crystal & symmetry & functional & remark & result \\
\hline
VFe₅ & P2/m & DFT-PBEsol & doubtful & net magnetization 1.52 μ_B/atom \\
SrAlSi & Cmcm & DFT (r2SCAN) & - & DOS within ~0.2 eV of EF 0.474 states/eV per atom; free-carrier plasma energy averaged over all directions 4.425 eV; ρ0λ averaged over transport directions 16.61 10⁻¹⁶ Ω m² \\
Ga₃AlSb₂As₂ & Amm2 & DFT (r2SCAN) & - & theoretical band gap 0.39 eV \\
TaVNb₂W₂C₆ & Amm2 & MACE-MPA-0 (machine-learned potential) & - & Debye temperature ΘD from the average sound velocity 577.5 K \\